Computed values

ordered Zr4PtIn1.5Ga1.5 in I4/mmm, #139
functional: r²SCAN+D3(BJ)+SOC
remark: doubtful: it includes the strain energy of another functional's geometry
alloy formation enthalpy from the P4/mmm parent compounds Zr4PtIn3 and Zr4PtGa3: 25.84 meV/atom